Ta on the Al site at the (101)[010] symmetric tilt grain boundary in θ-CuAl2, one solute atom per 0.92 nm² by RPBE (remark: not checked against measurements; a lower structure of the clean boundary exists) => lowest segregation energy, referenced to a substitutional site in bulk CuAl2 (negative values favour segregation) -0.13 eV